monoclinic FO2RbS in #11
functional: r2SCAN+rVV10
mass density: 3.05 g/cm^3
formation energy ΔEcp relative to the most competing phases: 58 meV atom⁻¹
atomisation energy per atom: 4.05 eV per atom

monoclinic MgO6Sr2Te in #12
functional: r²SCAN
mass density: 5.65 g/cm^3
formation energy ΔEcp relative to the most competing phases: -64 meV atom⁻¹
atomisation energy per atom: 5.01 eV per atom

SrBi2Nb2O9 in Cmc21
functional: r²SCAN
mass density: 7.13 g/cm^3
formation energy ΔEcp relative to the most competing phases: -18 meV atom⁻¹
atomisation energy per atom: 5.69 eV per atom
measured: density 7.275 g/cm³ (from XRD lattice parameters)

orthorhombic La3Ni6Zn5 in #71
functional: r²SCAN
mass density: 7.71 g/cm^3
formation energy ΔEcp relative to the most competing phases: 36 meV atom⁻¹
atomisation energy per atom: 3.70 eV per atom
density of states at the Fermi level: 0.60 per eV per atom

tetragonal As2Co2Th in #129
functional: r²SCAN
mass density: 10.23 g/cm^3
formation energy ΔEcp relative to the most competing phases: 9 meV atom⁻¹
atomisation energy per atom: 5.00 eV per atom
density of states at the Fermi level: 0.32 per eV per atom

orthorhombic O8SnTi3 in #65
functional: r²SCAN
mass density: 4.99 g/cm^3
formation energy ΔEcp relative to the most competing phases: 35 meV atom⁻¹
atomisation energy per atom: 6.26 eV per atom

tetragonal ordered Ba3Sb0.5P1.5 in #122
functional: r²SCAN
mass density: 4.55 g/cm^3
formation energy ΔEcp relative to the most competing phases: 31 meV atom⁻¹
atomisation energy per atom: 3.72 eV per atom

WAlGe in P3212
functional: r²SCAN
mass density: 10.53 g/cm^3
formation energy ΔEcp relative to the most competing phases: 20 meV atom⁻¹
atomisation energy per atom: 5.22 eV per atom
density of states at the Fermi level: 0.58 per eV per atom

orthorhombic Zn(C3H2O2N3)(HCO2) in #29
functional: r²SCAN
mass density: 2.07 g/cm^3
formation energy ΔEcp relative to the most competing phases: 375 meV atom⁻¹
atomisation energy per atom: 4.72 eV per atom

orthorhombic Ca2O3Sc in #71
functional: r²SCAN
mass density: 3.79 g/cm^3
formation energy ΔEcp relative to the most competing phases: 92 meV atom⁻¹
atomisation energy per atom: 5.92 eV per atom
density of states at the Fermi level: 0.28 per eV per atom

Sc3Te4 in R3m
functional: r2SCAN+rVV10
mass density: 5.33 g/cm^3
formation energy ΔEcp relative to the most competing phases: 84 meV atom⁻¹
atomisation energy per atom: 4.61 eV per atom
density of states at the Fermi level: 0.34 per eV per atom

tetragonal ordered Sn0.25Ge0.75 in #115
functional: r²SCAN
mass density: 5.42 g/cm^3
formation energy ΔEcp relative to the most competing phases: 48 meV atom⁻¹
atomisation energy per atom: 3.68 eV per atom
density of states at the Fermi level: 0.02 per eV per atom

Lu5Ga3 in P63/mcm, no spin
functional: r²SCAN
mass density: 9.25 g/cm^3
atomisation energy per atom: 3.93 eV per atom
density of states at the Fermi level: 0.797 per eV per atom

trigonal NZr6 in #162
functional: r²SCAN
mass density: 6.43 g/cm^3
formation energy ΔEcp relative to the most competing phases: 18 meV atom⁻¹
atomisation energy per atom: 6.14 eV per atom
density of states at the Fermi level: 0.84 per eV per atom

rhombohedral O14SnTi3Y4 in #166
functional: r²SCAN
mass density: 5.31 g/cm^3
formation energy ΔEcp relative to the most competing phases: 10 meV atom⁻¹
atomisation energy per atom: 6.79 eV per atom

rock-salt ZnO in Fm-3m
functional: r2SCAN+rVV10
mass density: 7.02 g/cm^3
formation energy ΔEcp relative to the most competing phases: 76 meV atom⁻¹
atomisation energy per atom: 3.86 eV per atom
measured: density 6.91 g/cm³ (rock salt); ZnO (P63mc): cohesive energy 3.78 eV per atom (printed per chemical bond, four bonds per atom pair)